formula; system; method; remark; result
amorphous phase of InGaZnO4 (270 K/ps quench); Zn atom (bonded to 4 O at 1.93 to 2.08 Å), quenched structure 4, no defects; r2SCAN with semicore states; "such values missed their lab check; a learned potential made the glass"; quadrupole coupling C_Q of ⁶⁷Zn -19.8 MHz
gaseous N2H4; name: hydrazine; r2SCAN-D4//ωB97X-D3(BJ); this method's mean absolute error is over its lab check's limit; vertical ionization energy 9.84 eV
a-In–Ga–Zn–O with cation ratio In:Ga:Zn = 1:1:4; "Ga atom (bonded to 4 O; 2.74 Å from the defect) at an O vacancy holding one H (charge -1; as H on metal; the missing O was bonded to 1 Ga and 2 Zn; nearest metals Zn at 1.6 Å, Zn at 1.7 Å, Zn at 2.1 Å, Zn at 2.2 Å and Zn at 3.3 Å)"; LAK on r2SCAN geometries; "such values missed their lab check; a learned potential made the glass; it may ionize in a larger cell; metals trap two of the electrons, and in HSE06 such forms are almost never as stable as charge +1; includes a lasting rearrangement of the glass"; quadrupole coupling C_Q of ⁷¹Ga 8.9 MHz
an isolated pair of neutral Be and Ba atoms; lowest electronic state found, relative to the separate atoms; scalar-relativistic r2SCAN; not checked against measurements; "interaction energy (0.9 Å apart) 84.34 eV; interaction energy (1 Å apart) 58.47 eV; interaction energy (1.1 Å apart) 40.55 eV; interaction energy (1.2 Å apart) 27.97 eV; interaction energy (1.3 Å apart) 19.25 eV; interaction energy (1.4 Å apart) 13.31 eV"